Calculated properties

Within HSE06-D3//r2SCAN+rVV10, Pt(MeCp)Me3 adsorbed on Si(111), with one Cl on each top Si atom (adsorbed without dissociation, 0.87/nm²) (remark: not checked against measurements) is found to have an adsorbate binding energy Eb (more negative = stronger binding) of -0.55 eV. Within rev-vdW-DF2, Al(dmap)(CH3)2 adsorbed on Al-terminated θ-CuAl2(001) precovered with 3.3 dmap per nm² (1.83 nm² cell, dmap: 1-dimethylamino-2-propoxide) (remark: this method missed its lab check on clean surfaces) is found to have an adsorption energy ΔE_ads (exothermic negative) of -0.57 eV. Within r2SCAN+rVV10//rev-vdW-DF2, Ru(Me-amd)2(CO)2 adsorbed on Ru(10-15) precovered with 5.9 O per nm² (1.69 nm² cell, Me-amd: N,N'-dimethylacetamidinate) (remark: the same calculation in rev-vdW-DF2 missed its lab check on clean surfaces; the layer rearranges into a higher form than its reference, and a lower one may exist; the search may have missed a lower arrangement of the layer) is found to have an adsorption energy ΔE_ads (exothermic negative) of -4.70 eV. Sc(MeCp)3 adsorbed on α-cristobalite SiO2(101) with 4.9 single silanols per nm² (coverage 0.61 per nm², intact) was studied in ωB97M-V//r2SCAN+rVV10 (remark: the same calculation in r2SCAN+rVV10 missed its lab check; partly dissociated, with a bond stretched by over 18%), where its adsorbate binding energy Eb (more negative = stronger binding) equals -1.30 eV. Within HSE06-D3//r2SCAN+rVV10, MoF6 on anatase TiO2(101) fluorinated to 5.2 nm⁻² terminal F plus 5.2 nm⁻² bridging F (adsorbed without dissociation, 0.86/nm²) (remark: not checked against measurements) is found to have an adsorbate binding energy Eb (more negative = stronger binding) of -0.38 eV. Within rev-vdW-DF2//r2SCAN+rVV10, Si0.5Ge0.5(100) with OH on each dimer's Si and H on its Ge, on alternate sides of the row, with adsorbed Si2Cl6 (adsorbed without dissociation, 0.82/nm²) (remark: not checked against measurements; one random arrangement of the alloy) is found to have an adsorbate binding energy Eb (more negative = stronger binding) of -0.54 eV. SiHCl3 on Si-terminated Mo3Si(110) with 11.8 N atoms per nm² preadsorbed (1.35 nm² of surface per periodic cell) was studied in r2SCAN+rVV10//rev-vdW-DF2 (remark: the same calculation in rev-vdW-DF2 missed its lab check on clean surfaces; the surface itself rearranges; the layer rearranges into a lower form than its reference; may include a further rebuilding of the surface), where its adsorption energy ΔE_ads (exothermic negative) equals -0.54 eV. Within optB88-vdW//rev-vdW-DF2, SiH2I2 adsorbed on Si-terminated CoSi2(111) precovered with 3.6 CO per nm² (1.12 nm² cell) (remark: the same calculation in rev-vdW-DF2 missed its lab check on clean surfaces) is found to have an adsorption energy ΔE_ads (exothermic negative) of -0.74 eV and a change in adsorption energy relative to the clean surface (positive = weaker binding) of -0.11 eV. Within r2SCAN+rVV10, SiMe3(NMe2) adsorbed on chlorinated α-Al2O3(0001), with 5.1 terminal Cl and 5.1 bridging OH per nm² (adsorbed without dissociation, 0.73/nm²) (remark: not checked against measurements) is found to have an adsorbate binding energy Eb (more negative = stronger binding) of -0.33 eV. CH2CO adsorbed on Rh(100) was studied in RPBE//rev-vdW-DF2 (remark: the same calculation in rev-vdW-DF2 missed its lab check), where its adsorption energy ΔE_ads (exothermic negative) equals -1.23 eV and its ΔEf (vs. CH4(g), H2O(g), H2(g)) equals 2.72 eV. Ru(EtCp)2 adsorbed on GaN(0001), with OH on three in four of the top Ga atoms and H2O on the rest (adsorbed without dissociation, 0.95/nm²) was studied in HSE06-D3//r2SCAN+rVV10 (remark: not checked against measurements; the slab has an unscreened polarization field; the surface is metastable, as it has a lower form), where its adsorbate binding energy Eb (more negative = stronger binding) equals -0.87 eV. Within rev-vdW-DF2, Mo(CO)6 adsorbed on CO-precovered Mo(321) with 6.6 CO per nm² (1.67 nm² of surface per periodic cell) (remark: this method missed its lab check on clean surfaces; an adsorbed state may be short-lived) is found to have an adsorption energy ΔE_ads (exothermic negative) of -3.45 eV and a change in adsorption energy relative to the clean surface (positive = weaker binding) of 1.91 eV.